formula  symmetry  method  smallest first-neighbour distance of arsenic [Å]  longest As bond length in the first coordination shell [Å]
InGa2AlAs4  Pm  DFT-PBEsol  2.443  2.619
NbAs₂ (niobium diarsenide)  #12  DFT-PBEsol  2.452  3.046
Ta2As3P  Cm  DFT-PBEsol  2.410  3.003
AlGa₇P₃As₅  #8  DFT-PBE  2.457  2.489
ordered AlP₀.₅As₀.₅  #8  DFT-PBEsol  2.446  2.459
AsB₃O₆  #5  DFT (r2SCAN)  1.771  1.771
InGaAs2  Cm  DFT-PBEsol  2.436  2.650
Ga4PAs3  Pc  DFT-PBEsol  2.429  2.463
In6P5As  Cm  DFT-PBEsol  2.609  2.614
As₂Sb₂SeTe₅  #6  PBE+D3(BJ)  2.586  3.066
As₃Sb  #6  DFT-PBEsol  2.514  3.262
ordered NbAs₀.₁₂₅P₀.₈₇₅  #5  DFT-PBE  2.574  2.605